Computed values

1. cubic diamond (C), Ga_i migration, path: the lowest for long-range travel along one line, charge +1: DFT (r2SCAN) (remark: a rival form or path lies close; this method missed its lab check) migration barrier at a hydrostatic volumetric strain of -1.5% 3.534 eV, migration barrier at a hydrostatic volumetric strain of +1.5% 3.577 eV, diffusion barrier with +2% equibiaxial strain applied in the (001) plane (most favourable orientation) 3.733 eV, diffusion barrier for the most favourable orientation under uniaxial [110] loading, strain -1% 3.363 eV, diffusion barrier for the most favourable orientation under uniaxial [110] loading, strain +1% 3.276 eV
2. low quartz (SiO2), Ga_i migration, path: the lowest for long-range travel along one line, charge +1: DFT (r2SCAN) (remark: not checked against measurements) migration barrier at a hydrostatic volumetric strain of -1.5% 0.041 eV, migration barrier at a hydrostatic volumetric strain of +1.5% 0.038 eV, hopping barrier for (001) biaxial strain of -2% 0.050 eV, hopping barrier for (001) biaxial strain of +2% 0.035 eV, diffusion barrier for the most favourable orientation under uniaxial [100] loading, strain -1% 0.023 eV, diffusion barrier for the most favourable orientation under uniaxial [100] loading, strain +1% 0.016 eV
3. 3C-SiC (space group F-43m), In_i migration, path: the lowest for long-range travel, charge +3: DFT (r2SCAN) (remark: not checked against measurements) migration barrier at a hydrostatic volumetric strain of -1.5% 3.647 eV, migration barrier at a hydrostatic volumetric strain of +1.5% 3.538 eV, diffusion barrier with +2% equibiaxial strain applied in the (001) plane (most favourable orientation) 3.292 eV, diffusion barrier for the most favourable orientation under uniaxial [110] loading, strain -1% 3.561 eV, diffusion barrier for the most favourable orientation under uniaxial [110] loading, strain +1% 3.438 eV
4. α-Al2O3 (space group R-3c), He migration by the interstitial mechanism, path: the lowest for long-range travel, charge 0: DFT (r2SCAN) (remark: not checked against measurements) migration barrier at a hydrostatic volumetric strain of -1.5% 2.404 eV, migration barrier at a hydrostatic volumetric strain of +1.5% 2.279 eV, hopping barrier for (001) biaxial strain of -2% 2.668 eV, hopping barrier for (001) biaxial strain of +2% 2.046 eV, diffusion barrier for the most favourable orientation under uniaxial [100] loading, strain -1% 2.374 eV, diffusion barrier for the most favourable orientation under uniaxial [100] loading, strain +1% 2.248 eV
5. bixbyite In2O3 (space group Ia-3), Cu_i migration, path: the lowest for long-range travel, charge +2: DFT (r2SCAN) (remark: a rival form or path lies close; the supercell may bias an open shell's anisotropy; not checked against measurements) migration barrier at a hydrostatic volumetric strain of -1.5% 0.385 eV, migration barrier at a hydrostatic volumetric strain of +1.5% 0.230 eV, diffusion barrier with -2% equibiaxial strain applied in the (001) plane (most favourable orientation) 0.589 eV, diffusion barrier with +2% equibiaxial strain applied in the (001) plane (most favourable orientation) 0.371 eV, diffusion barrier for the most favourable orientation under uniaxial [110] loading, strain -1% 0.371 eV, diffusion barrier for the most favourable orientation under uniaxial [110] loading, strain +1% 0.292 eV
6. c-Si, Ti_i migration, path: the lowest for long-range travel, charge +1: DFT (r2SCAN) (remark: this method missed its lab check) migration barrier at a hydrostatic volumetric strain of -1.5% 2.023 eV, migration barrier at a hydrostatic volumetric strain of +1.5% 1.863 eV, diffusion barrier with -2% equibiaxial strain applied in the (001) plane (most favourable orientation) 2.024 eV, diffusion barrier with +2% equibiaxial strain applied in the (001) plane (most favourable orientation) 1.764 eV, diffusion barrier for the most favourable orientation under uniaxial [110] loading, strain -1% 1.934 eV, diffusion barrier for the most favourable orientation under uniaxial [110] loading, strain +1% 1.866 eV
7. beta-Si3N4 (space group P63/m), Au migration by the interstitial mechanism, path: the lowest for long-range travel along one line, charge -1: DFT (r2SCAN) (remark: not checked against measurements) migration barrier at a hydrostatic volumetric strain of -1.5% 0.212 eV, migration barrier at a hydrostatic volumetric strain of +1.5% 0.225 eV, hopping barrier for (001) biaxial strain of -2% 0.232 eV, hopping barrier for (001) biaxial strain of +2% 0.198 eV, migration energy at -1% strain under uniaxial stress along [100] 0.227 eV, migration energy at +1% strain under uniaxial stress along [100] 0.223 eV
8. zinc-blende Si0.5Ge0.5 (space group F-43m), Co_i migration, an ordered alloy, path: the lowest for long-range travel, charge +1: DFT (r2SCAN) (remark: a rival form or path lies close; not checked against measurements) migration barrier at a hydrostatic volumetric strain of -1.5% 0.747 eV, migration barrier at a hydrostatic volumetric strain of +1.5% 0.683 eV, diffusion barrier with -2% equibiaxial strain applied in the (001) plane (most favourable orientation) 0.748 eV, diffusion barrier with +2% equibiaxial strain applied in the (001) plane (most favourable orientation) 0.642 eV, diffusion barrier for the most favourable orientation under uniaxial [110] loading, strain -1% 0.719 eV, diffusion barrier for the most favourable orientation under uniaxial [110] loading, strain +1% 0.685 eV
9. monoclinic ZrO2, Sn_i migration, path: the lowest for long-range travel along one line, charge +4: DFT (r2SCAN) (remark: not checked against measurements) migration barrier at a hydrostatic volumetric strain of -1.5% 2.455 eV, migration barrier at a hydrostatic volumetric strain of +1.5% 2.226 eV, migration energy at -1% strain under uniaxial stress along [100] 2.403 eV, migration energy at +1% strain under uniaxial stress along [100] 2.258 eV
10. baddeleyite-type HfO2, diffusion of oxygen-site sulfur via oxygen vacancies, path: the lowest for long-range travel within one plane, charge 0: DFT (r2SCAN) (remark: a rival form or path lies close; a doubtful electronic state; it may have changed its form; not checked against measurements) migration barrier at a hydrostatic volumetric strain of -1.5% 3.031 eV, hopping barrier for (001) biaxial strain of -2% 3.020 eV, migration energy at -1% strain under uniaxial stress along [100] 3.016 eV
11. wurtzite AlN, diffusion of aluminum-site magnesium via aluminum vacancies, path: the lowest for long-range travel within one plane, charge -4: DFT (r2SCAN) (remark: the pair may not be bound; a rival form or path lies close; not checked against measurements) migration barrier at a hydrostatic volumetric strain of -1.5% 2.335 eV, migration barrier at a hydrostatic volumetric strain of +1.5% 2.416 eV, hopping barrier for (001) biaxial strain of -2% 2.221 eV, hopping barrier for (001) biaxial strain of +2% 2.547 eV, diffusion barrier for the most favourable orientation under uniaxial [100] loading, strain -1% 2.246 eV, diffusion barrier for the most favourable orientation under uniaxial [100] loading, strain +1% 2.334 eV
12. hcp Co, diffusion of cobalt-site niobium via cobalt vacancies, path: the lowest for long-range travel: RPBE (remark: a rival form or path lies close; this method missed its lab check) migration barrier at a hydrostatic volumetric strain of -1.5% 1.077 eV, migration barrier at a hydrostatic volumetric strain of +1.5% 0.975 eV, hopping barrier for (001) biaxial strain of -2% 1.074 eV, hopping barrier for (001) biaxial strain of +2% 0.960 eV, diffusion barrier for the most favourable orientation under uniaxial [100] loading, strain -1% 0.995 eV, diffusion barrier for the most favourable orientation under uniaxial [100] loading, strain +1% 0.987 eV
13. fcc Al, diffusion of aluminum-site zirconium via aluminum vacancies, path: the lowest for long-range travel: DFT (PBEsol) (remark: this method missed its lab check) migration barrier at a hydrostatic volumetric strain of -1.5% 1.307 eV, migration barrier at a hydrostatic volumetric strain of +1.5% 1.322 eV, diffusion barrier with -2% equibiaxial strain applied in the (111) plane (most favourable orientation) 1.278 eV, diffusion barrier with +2% equibiaxial strain applied in the (111) plane (most favourable orientation) 1.272 eV, diffusion barrier for the most favourable orientation under uniaxial [100] loading, strain -1% 1.277 eV, diffusion barrier for the most favourable orientation under uniaxial [100] loading, strain +1% 1.230 eV
14. zinc-blende ZnS, H_i migration, path: the lowest for long-range travel, charge -1: DFT (r2SCAN) (remark: not checked against measurements) migration barrier at a hydrostatic volumetric strain of -1.5% 1.095 eV, migration barrier at a hydrostatic volumetric strain of +1.5% 1.093 eV, diffusion barrier with -2% equibiaxial strain applied in the (001) plane (most favourable orientation) 1.001 eV, diffusion barrier with +2% equibiaxial strain applied in the (001) plane (most favourable orientation) 0.933 eV, diffusion barrier for the most favourable orientation under uniaxial [110] loading, strain -1% 1.081 eV, diffusion barrier for the most favourable orientation under uniaxial [110] loading, strain +1% 0.994 eV
15. rock-salt TiN (space group Fm-3m), F migration by the interstitial mechanism, path: the lowest for long-range travel: DFT (PBEsol) (remark: a rival form or path lies close; not checked against measurements) migration barrier at a hydrostatic volumetric strain of -1.5% 1.220 eV, migration barrier at a hydrostatic volumetric strain of +1.5% 1.100 eV, diffusion barrier with -2% equibiaxial strain applied in the (001) plane (most favourable orientation) 1.111 eV, diffusion barrier with +2% equibiaxial strain applied in the (001) plane (most favourable orientation) 0.641 eV, diffusion barrier for the most favourable orientation under uniaxial [100] loading, strain -1% 0.958 eV, diffusion barrier for the most favourable orientation under uniaxial [100] loading, strain +1% 1.037 eV
16. fcc Cu, diffusion of copper-site gallium via copper vacancies, path: the lowest for long-range travel: DFT (PBEsol) (remark: a rival form or path lies close; this method missed its lab check) migration barrier at a hydrostatic volumetric strain of -1.5% 0.863 eV, migration barrier at a hydrostatic volumetric strain of +1.5% 0.813 eV, diffusion barrier with -2% equibiaxial strain applied in the (111) plane (most favourable orientation) 0.872 eV, diffusion barrier with +2% equibiaxial strain applied in the (111) plane (most favourable orientation) 0.774 eV, diffusion barrier for the most favourable orientation under uniaxial [100] loading, strain -1% 0.811 eV, diffusion barrier for the most favourable orientation under uniaxial [100] loading, strain +1% 0.781 eV
17. rutile SnO2 (space group P42/mnm), diffusion of tin-site silicon via tin vacancies, path: the lowest for long-range travel along one line, charge -4: DFT (r2SCAN) (remark: a rival form or path lies close; not checked against measurements) migration barrier at a hydrostatic volumetric strain of -1.5% 2.439 eV, migration barrier at a hydrostatic volumetric strain of +1.5% 2.300 eV, hopping barrier for (001) biaxial strain of -2% 2.814 eV, hopping barrier for (001) biaxial strain of +2% 1.940 eV, diffusion barrier for the most favourable orientation under uniaxial [100] loading, strain -1% 2.412 eV, diffusion barrier for the most favourable orientation under uniaxial [100] loading, strain +1% 2.324 eV
18. α-Ge, interstitial vanadium diffusion, path: the lowest for long-range travel, charge +1: DFT (r2SCAN) (remark: this method missed its lab check) migration barrier at a hydrostatic volumetric strain of -1.5% 0.693 eV, migration barrier at a hydrostatic volumetric strain of +1.5% 0.579 eV, diffusion barrier with -2% equibiaxial strain applied in the (001) plane (most favourable orientation) 0.753 eV, diffusion barrier with +2% equibiaxial strain applied in the (001) plane (most favourable orientation) 0.558 eV, diffusion barrier for the most favourable orientation under uniaxial [110] loading, strain -1% 0.663 eV, diffusion barrier for the most favourable orientation under uniaxial [110] loading, strain +1% 0.603 eV
19. zinc-blende GaAs (space group F-43m), Y migration by the vacancy mechanism, path: the lowest for long-range travel, on Ga's site, paired with a vacancy of Ga, charge -3: DFT (r2SCAN) (remark: this method missed its lab check) migration barrier at a hydrostatic volumetric strain of -1.5% 2.326 eV, migration barrier at a hydrostatic volumetric strain of +1.5% 2.314 eV, diffusion barrier with -2% equibiaxial strain applied in the (001) plane (most favourable orientation) 2.263 eV, diffusion barrier with +2% equibiaxial strain applied in the (001) plane (most favourable orientation) 2.219 eV, diffusion barrier for the most favourable orientation under uniaxial [110] loading, strain -1% 2.306 eV, diffusion barrier for the most favourable orientation under uniaxial [110] loading, strain +1% 2.301 eV
20. hexagonal close-packed Ru, diffusion of ruthenium-site cobalt via ruthenium vacancies, path: the lowest for long-range travel: DFT (PBEsol) (remark: a rival form or path lies close; this method missed its lab check) migration barrier at a hydrostatic volumetric strain of -1.5% 2.143 eV, migration barrier at a hydrostatic volumetric strain of +1.5% 2.026 eV, hopping barrier for (001) biaxial strain of -2% 2.199 eV, hopping barrier for (001) biaxial strain of +2% 1.910 eV, diffusion barrier for the most favourable orientation under uniaxial [100] loading, strain -1% 2.066 eV, diffusion barrier for the most favourable orientation under uniaxial [100] loading, strain +1% 2.030 eV
21. β-Ga2O3 (space group C2/m), Ca_i migration, path: the lowest for long-range travel along one line, charge +2: DFT (r2SCAN) (remark: a rival form or path lies close; not checked against measurements) migration barrier at a hydrostatic volumetric strain of -1.5% 0.972 eV, migration barrier at a hydrostatic volumetric strain of +1.5% 0.827 eV, hopping barrier for (001) biaxial strain of +2% 0.550 eV, migration energy at -1% strain under uniaxial stress along [100] 1.013 eV, migration energy at +1% strain under uniaxial stress along [100] 0.785 eV
22. zinc-blende AlAs (space group F-43m), diffusion of aluminum-site silicon via aluminum vacancies, path: the lowest for long-range travel, charge -2: DFT (r2SCAN) (remark: not checked against measurements) migration barrier at a hydrostatic volumetric strain of -1.5% 2.337 eV, migration barrier at a hydrostatic volumetric strain of +1.5% 2.362 eV, diffusion barrier with -2% equibiaxial strain applied in the (001) plane (most favourable orientation) 2.136 eV, diffusion barrier with +2% equibiaxial strain applied in the (001) plane (most favourable orientation) 2.245 eV, diffusion barrier for the most favourable orientation under uniaxial [110] loading, strain -1% 2.297 eV, diffusion barrier for the most favourable orientation under uniaxial [110] loading, strain +1% 2.335 eV
23. wurtzite GaN (space group P63mc), Cl_i migration, path: the lowest for long-range travel within one plane, charge -1: DFT (r2SCAN) (remark: a rival form or path lies close; not checked against measurements) migration barrier at a hydrostatic volumetric strain of -1.5% 1.360 eV, migration barrier at a hydrostatic volumetric strain of +1.5% 1.179 eV, hopping barrier for (001) biaxial strain of -2% 1.588 eV, hopping barrier for (001) biaxial strain of +2% 0.980 eV, diffusion barrier for the most favourable orientation under uniaxial [100] loading, strain -1% 1.300 eV, diffusion barrier for the most favourable orientation under uniaxial [100] loading, strain +1% 1.211 eV
24. fcc Ir (space group Fm-3m), H migration by the interstitial mechanism, path: the lowest for long-range travel: DFT (PBEsol) (remark: a rival form or path lies close; this method missed its lab check) migration barrier at a hydrostatic volumetric strain of -1.5% 0.461 eV, migration barrier at a hydrostatic volumetric strain of +1.5% 0.379 eV, diffusion barrier with -2% equibiaxial strain applied in the (111) plane (most favourable orientation) 0.444 eV, diffusion barrier with +2% equibiaxial strain applied in the (111) plane (most favourable orientation) 0.241 eV, diffusion barrier for the most favourable orientation under uniaxial [100] loading, strain -1% 0.430 eV, diffusion barrier for the most favourable orientation under uniaxial [100] loading, strain +1% 0.406 eV
25. tetragonal GeO2, B_i migration, path: the lowest for long-range travel along one line, charge +3: DFT (r2SCAN) (remark: not checked against measurements) migration barrier at a hydrostatic volumetric strain of -1.5% 1.088 eV, migration barrier at a hydrostatic volumetric strain of +1.5% 1.005 eV, hopping barrier for (001) biaxial strain of -2% 1.220 eV, hopping barrier for (001) biaxial strain of +2% 0.838 eV, diffusion barrier for the most favourable orientation under uniaxial [100] loading, strain -1% 1.028 eV, diffusion barrier for the most favourable orientation under uniaxial [100] loading, strain +1% 0.975 eV
26. Mo (space group Im-3m), N migration by the interstitial mechanism, path: the lowest for long-range travel: DFT (PBEsol) (remark: this method missed its lab check) migration barrier at a hydrostatic volumetric strain of -1.5% 0.819 eV, migration barrier at a hydrostatic volumetric strain of +1.5% 0.742 eV, diffusion barrier with -2% equibiaxial strain applied in the (110) plane (most favourable orientation) 0.871 eV, diffusion barrier with +2% equibiaxial strain applied in the (110) plane (most favourable orientation) 0.908 eV, diffusion barrier for the most favourable orientation under uniaxial [100] loading, strain -1% 0.813 eV, diffusion barrier for the most favourable orientation under uniaxial [100] loading, strain +1% 0.909 eV
27. wurtzite ZnO (space group P63mc), Hf migration by the interstitial mechanism, path: the lowest for long-range travel within one plane, charge +4: DFT (r2SCAN) (remark: not checked against measurements) migration barrier at a hydrostatic volumetric strain of -1.5% 1.938 eV, migration barrier at a hydrostatic volumetric strain of +1.5% 1.956 eV, hopping barrier for (001) biaxial strain of +2% 2.113 eV, diffusion barrier for the most favourable orientation under uniaxial [100] loading, strain -1% 1.927 eV, diffusion barrier for the most favourable orientation under uniaxial [100] loading, strain +1% 1.966 eV
28. cuprite Cu2O, Sn_i migration, path: the lowest for long-range travel, charge +2: DFT (r2SCAN) (remark: a rival form or path lies close; not checked against measurements) migration barrier at a hydrostatic volumetric strain of -1.5% 0.402 eV, migration barrier at a hydrostatic volumetric strain of +1.5% 0.634 eV, diffusion barrier with -2% equibiaxial strain applied in the (001) plane (most favourable orientation) 0.390 eV, diffusion barrier with +2% equibiaxial strain applied in the (001) plane (most favourable orientation) 0.419 eV, diffusion barrier for the most favourable orientation under uniaxial [110] loading, strain -1% 0.505 eV, diffusion barrier for the most favourable orientation under uniaxial [110] loading, strain +1% 0.480 eV